Simulation summary

tetragonal Sr2PCl (space group #141) by evGW0 => calculated band gap 2.59 eV
rhombohedral BeTe (beryllium telluride) (space group #160) by DFT-r2SCAN => energy of formation -0.46 eV/atom